## tetragonal Mg3GeSe4 [I-42m]
PBEsol results
lowest optical phonon at the zone centre (negative if imaginary): 53.94 cm⁻¹
mean electronic relative permittivity: 6.266
long-wavelength refractive index (mean over directions): 2.503
birefringence (extraordinary less ordinary index): -0.070